First-principles data

At the HSE06 ΔSCF level, a Si atom (bonded to 1 H at 1.48 Å, 1 O at 1.76 Å and 2 Si at 2.30 to 2.39 Å; bonded to the added H; 1.8 Å into the Si from the interface) at interstitial H (charge +1; 0.9 Å into the Si from the interface) in a stack of Si4O5N2/Si(001) stack (remark: atoms' shifts narrowly missed their lab check; one small model of the interface; the frozen core made Si's shifts 12% too large in test molecules) shows a core-level Si 2p binding-energy shift (relative to the mean line inside the Si without the defect) of 1.36 eV.

At the DFT (LDA) level, Ruddlesden-Popper Ba2ZrO4 (stress-free, space group P42/ncm) (remark: this method missed its lab check; functionals give different space groups) shows a calculated band gap of 2.99 eV.

At the LAK on r2SCAN geometries level, an O atom (bonded to 3 In; 2.92 Å from the defect) at interstitial H (charge +1; as a hydroxyl; nearest metals Ga at 2.4 Å, In at 2.6 Å, In at 2.6 Å, In at 2.9 Å and Ga at 3.2 Å) in amorphous In-Ga-Zn oxide (In:Ga:Zn = 4:1:1) (remark: such values missed their lab check; a learned potential made the glass) shows a quadrupole coupling C_Q of ¹⁷O of 5.63 MHz.

At the DFT-r2SCAN level, 1.0×10²¹ cm⁻³ In-doped SiC (polytype 4H, P63mc, Si-site dopant fraction 2.08%) (periodic neutral impurity centers of 3m symmetry, hexagonal site with a first shell of 4 C, pristine r2SCAN lattice vectors, non-SOC calculation) (remark: not checked against measurements; another form is close in energy, and other methods may prefer it; one dopant per cell can't show mixed charge states) shows a number of free holes per dopant of 1.

According to LAK on r2SCAN geometries, a Ga atom (neighbours O at 1.82, 1.85 and 1.89 Å; nearest metal Zn at 3.16 Å; 1.84 Å from the defect) with the most spin in its sphere at an O vacancy (charge +1; the missing O was bonded to 2 In, 1 Ga and 1 Zn; nearest metals Ga at 1.8 Å, Zn at 2.3 Å, In at 2.4 Å, In at 3.1 Å and Ga at 3.7 Å) in low-density a-InGaZnO4 (ρ = 5.24 g/cm³) (remark: a learned potential made the glass; this form is never the stable one in HSE06) has a net s spin on the atom (in its PAW sphere) of 0.103 electrons, a net p spin on the atom (in its PAW sphere) of 0.092 electrons and a net d spin on the atom (in its PAW sphere) of 0.004 electrons.

At the LAK on r2SCAN geometries level, an O atom (bonded to 2 In and 2 Zn; 3.60 Å from the defect) at interstitial H (charge +1; as a hydroxyl; nearest metals Zn at 2.2 Å, Zn at 2.5 Å, In at 2.6 Å, In at 2.7 Å and Ga at 2.9 Å) in amorphous 5:1:6 indium-gallium-zinc oxide (remark: such values missed their lab check; a learned potential made the glass) shows a quadrupole coupling C_Q of ¹⁷O of 1.22 MHz.

At the r2SCAN+rVV10//rev-vdW-DF2 level, cyclo[C(CHCH)CH(O)CHCHCHCH]_ad + O_ad → cyclo[C(CHC)CH(O)CHCHCHCH]_ad + OH_ad on the (10-11) surface of Ru (remark: the same calculation in rev-vdW-DF2 missed its lab check) shows an activation barrier from the separately adsorbed reactants of 1.31 eV.

At the rev-vdW-DF2//r2SCAN+rVV10 level, the reaction [C6H13S]* + MoCl5 → Cl* + [C6H13S]MoCl4 at a full inhibitor layer of hexanethiol (bound by HexSH + OH* → C6H13S* + H2O; 4.5 per nm²), less one molecule per cell, on amorphous Al2O3 with 7.2×10¹⁴ OH/cm² (1.11 nm² of surface per supercell) (remark: not checked against measurements; a higher saddle may lie on the way; from a constrained structure, not a true saddle; one patch of a glass that a learned potential made; the products lie above the transition state; the slab has a lower form; the top may be a constrained point on the way into the layer) shows a transition-state energy (relative to the separated reactants) of -0.60 eV.

At the HSE06 ΔSCF level, a C atom (bonded to 1 C at 1.57 Å and 3 Si at 1.92 to 1.95 Å; 1.6 Å from the defect's centre; 1.3 Å into the 4H-SiC from the interface at the Si face (0001) of 4H-SiC) at a C dangling bond (backed by three C, a C on a Si site of the top layer) (charge 0; spin moment 1 μB; 1.1 Å into the 4H-SiC from the interface at the Si face (0001) of 4H-SiC) in a stack of 4H-SiC with SiO2 films on its polar faces (model 4) (remark: atoms' shifts narrowly missed their lab check; one small model of the interface; the mean of any spin-split line) shows a core-level C 1s binding-energy shift (relative to the mean line inside the 4H-SiC without the defect) of 0.87 eV.

At the a collision-limit estimate on PBE0-D3(BJ) level, the gas-phase reaction Co(MeCp)(cod) → Co(MeCp) + cod (cod: 1,5-cyclooctadiene) (remark: not checked against measurements) shows a log10 of an upper bound on the high-pressure rate constant in s⁻¹ (200 °C) of -6.2, a log10 of an upper bound on the high-pressure rate constant in s⁻¹ (300 °C) of -1.4 and a log10 of an upper bound on the high-pressure rate constant in s⁻¹ (400 °C) of 2.0.

At the ωB97M-V//ωB97X-D3(BJ) level, gaseous RhO2 (name: rhodium dioxide) (remark: spin-contaminated) shows a Rh 4d share of the orbital emptied by vertical ionization of 35 %, a Rh 5s share of the orbital emptied by vertical ionization of 31 %, a O 2p share of the orbital emptied by vertical ionization of 29 %, a share of the orbital emptied by vertical ionization that lies outside the free atoms' occupied shells of 5 % and a root-mean-square radius of the orbital emptied by vertical ionization of 1.5 Å.

At the DFT-r2SCAN level, a freestanding (10-10) thin film (t = 1.12 nm) of MoP (P-6m2) (thickness: 8 atomic layers, termination: asymmetric (P on top), adsorbate: N (ordered, top side only), coverage: 9.7 atoms/nm²) (remark: this method missed its lab check on elements' work functions; the adsorbed layer is unstable against desorbing as molecules) shows a work function (mean of the top and bottom faces) of 4.65 eV.

At the r2SCAN+rVV10 level, GaN (wurtzite), Sc content 25% of cation sites ((0001) layer, +3% biaxial strain, one quasi-random Ga36Sc12N48 structure, lowest polarization-inversion path found with no constraint on the path, 48 formula units) shows a volume per cation site (at the transition state) of 24.78 Å³, a c/a ratio (at the transition state) of 1.502 and a calculated band gap (at the transition state) of 2.17 eV.

At the r2SCAN with HSE06 band edges level, the point defect N_O in bixbyite In2O3 (Ia-3) (remark: this method missed its lab check on levels) shows a zero phonon line (hole capture at charge -1) of 2.04 eV, a relaxation energy (hole capture at charge -1) of 0.76 eV, a mean phonon energy (hole capture at charge -1) of 44 meV, a lower bound on the Huang Rhys factor (hole capture at charge -1) of 17.1, a classical barrier to nonradiative capture (hole capture at charge -1) of 0.54 eV and an emission width at 300 K (hole capture at charge -1) of 0.52 eV.

According to r2SCAN+rVV10, the reaction SiH2Cl2(g) → SiHCl2* + H* (dissociative adsorption) at the two atoms of one dimer (bare Ge and bare Ge) on clean Ge0.875Sn0.125(001)-2×1, strained to the lattice of Ge (−1.9%) (2.56 nm² cell) (remark: one random arrangement of the alloy) has a length of the new Si-Ge bond in the product of 2.36 Å and a length of the new H-Ge bond in the product of 1.54 Å.

According to r2SCAN-D4//ωB97X-D3(BJ), gaseous BBr3(OMe2) (name: tribromo(dimethyl ether)boron) (remark: not checked against measurements) has a vertical ionization energy of 8.94 eV, an adiabatic ionization energy of 8.83 eV, an adiabatic electron affinity (the anion is in loosely held pieces) of 2.24 eV and an anion vertical detachment energy (the anion is in loosely held pieces) of 4.60 eV.

At the r2SCAN+rVV10 level, perovskite SrHfO3:Ca (6 Ca_Sr per 8 f.u.) (single SQS, zero stress, space group P21/m) (remark: not checked against measurements) shows a share of O in the valence band edge of 0.94, a share of Hf in the valence band edge of 0.05, a share of Hf in the conduction band edge of 0.84, a share of O in the conduction band edge of 0.07 and a share of Ca in the conduction band edge of 0.06.

According to DFT-PBEsol, a single molybdenum adatom on the (211) surface of body-centered cubic molybdenum (unreconstructed surface, larger 165-site supercell) (remark: the same calculation in r2SCAN missed its lab check) has a migration barrier (along [-111]) of 0.66 eV and a migration barrier (across [-111]) of 1.24 eV.

According to transition-state theory on ωB97M-V//r2SCAN+rVV10, the reaction Cl* + aniline → NHPh* + HCl on β-Si3N4(0001) with 6.0 Cl and 6.0 NH per nm² (1.50 nm² cell, gas at 10 Pa) (remark: r2SCAN+rVV10 missed its lab check on sticking probabilities) has a log10 of the net rate per site in s⁻¹, ignoring competing reactions (150 °C) of -18.2, a log10 of the net rate per site in s⁻¹, ignoring competing reactions (250 °C) of -15.1, a log10 of the net rate per site in s⁻¹, ignoring competing reactions (350 °C) of -12.9 and a log10 of the net rate per site in s⁻¹, ignoring competing reactions (450 °C) of -11.3.

According to a collision-limit estimate on ωB97M-V//PBE0-D3(BJ), the gas-phase reaction [Y(SiH3)3]2 → 2 Y(SiH3)3 (remark: not checked against measurements) has a log10 of an upper bound on the high-pressure rate constant in s⁻¹ (200 °C) of -16.0, a log10 of an upper bound on the high-pressure rate constant in s⁻¹ (300 °C) of -9.3 and a log10 of an upper bound on the high-pressure rate constant in s⁻¹ (400 °C) of -4.5.

According to r2SCAN+rVV10, Er-substituted polar orthorhombic ZrO2 with Er on 6.25% of cation sites and 1.56% of the O sites vacant to compensate it ((111) film, biaxial strain ε = 0%, one quasi-random cation arrangement in a Zr30Er2O63 cell) (remark: not checked against measurements; 4f levels left out) has a calculated band gap (counting any defect levels) of 3.72 eV.

According to DFT-r2SCAN, an In atom (bonded to 5 O; 3.15 Å from the defect) at interstitial H (charge -1; as a hydroxyl; nearest metals Ga at 2.6 Å, In at 2.6 Å, In at 2.6 Å, In at 2.7 Å and In at 3.2 Å) in amorphous indium gallium oxide with an atomic In:Ga ratio of 1:1 (remark: not checked against measurements; a learned potential made the glass; it may ionize in a larger cell; metals trap two of the electrons, and in HSE06 such forms are almost never as stable as charge +1; without the cell's charged background, about 0.2 eV higher per unit of positive charge; with the core hole its sign may differ) has an initial-state In 1s binding-energy shift (relative to its element's mean in the defect-free film) of 0.10 eV and an initial-state In 1s binding-energy shift (relative to the same atom without the defect) of -0.07 eV.

At the RPBE on PBEsol geometries level, Rh-site Co impurity at the edge dislocation (b = 1/2⟨110⟩) in Rh (Fm-3m) (Burgers vector b = 1/2⟨110⟩, ξ = ⟨112⟩, glide on (111), linear defect density of 1 per 9.3 Å) (remark: the same calculation in r2SCAN missed its lab check in other metals) shows a binding energy to the dislocation (positive if they attract) of 0.25 eV.

According to PBE0-D3(BJ)/SMD//B3LYP-D4 with 12 explicit outer waters, the aqueous equilibrium [AgI(H2O)] + I⁻ ⇌ [AgI2(H2O)]⁻ (remark: the same calculation in ωB97M-V/SMD missed its lab check; the method's mean absolute error on like measurements is 2.2 log units) has a log10 of the binding constant at 25 °C of 5.5.